According to DFT-r2SCAN, monoclinic Sc<sub>2</sub>PtSn in P2<sub>1</sub>/m has a unit-cell parameter a of 5.720 angstrom, a b lattice parameter of 4.415 angstrom and a c of 7.116 angstrom.

According to DFT-HSE06, monoclinic La<sub>3</sub>Au<sub>4</sub>Sn<sub>2</sub> in C2/m has a calculated electronic band gap of 0.0 eV.

According to HSEsol, Sc4Ta2B3C in P1 has a calculated electronic band gap of 0.0 eV.

At the DFT-PBEsol level, LaInZnSe3 in P21/m shows an isotropic shear modulus μ (Hill approximation) of 16.59 GPa, an E<sub>VRH</sub> of 41.06 GPa, a max. Γ phonon freq. (computed cell) of 216.0 cm-1, a Poisson's ratio (Voigt–Reuss–Hill average) of 0.238, a speed of sound (longitudinal, polycrystalline) of 3.003 km s⁻¹ and a S-wave velocity of the polycrystalline material of 1.761 km s⁻¹.

According to r2SCAN+SOC, the orthorhombic La<sub>2</sub>InGe (110) surface in Amm2 (film 9.4 angstroms in thickness) (remark: doubtful: it includes the strain energy of another functional's geometry) has a surface energy of 0.8 J m⁻².

At the DFT-r2SCAN level, the tetragonal Ir<sub>3</sub>CuZn<sub>4</sub> (100) surface in I4/mmm (film 6.3 angstroms in thickness) shows a mean distance to the closest neighbouring atom of 2.543 angstrom, a height difference between the highest and lowest nuclei in the film of 4.555 angstrom and a closest atom–atom distance of 2.473 angstrom.

According to DFT-HSE06, the (100) surface of Ba4As2O in I4mm (12.6 Å film) (remark: doubtful: it includes the strain energy of another functional's geometry) has a surface energy of 0.6 J m⁻².

At the PBEsol+DMFT level, Ni substituting for Ir in La2IrPd in Fm-3m (1 in 8) shows a largest paramagnetic-state d-shell local moment at long times of 0.136 μB and an instantaneous d-shell moment (maximum over sites) of 1.011 μB.